DFT results

r2SCAN+rVV10//rev-vdW-DF2 predicts that hydrogen adatom on CO-precovered ruthenium (0001) (9.8 × 10¹⁴ CO per cm²) (supercell area of 1.02 nm²) (remark: the same calculation in rev-vdW-DF2 missed its lab check on clean surfaces) has a ΔEf (vs. H2(g)) of -0.57 eV and an adsorption energy relative to that on the clean surface (positive = destabilized) of 0.15 eV.